Simulation summary

compound	space group	functional	result
ZrSn$_2$Cl$_8$	C2/m, #12	r²SCAN+rVV10	calculated band gap 2.61 eV
GeNF	Cmc2$_1$, #36	r²SCAN+rVV10	hole density of states mass 2.6 m_e; effective density of valence states at 300 K 1.1e+20 per cm³; distance to the next valence band 1.41 eV